{"compound": "tetragonal YB2C2", "space_group": "P4/mbm, No. 127", "system": "(102) slab", "method": "r2SCAN", "γ_surf [J/m^2]": 1.89}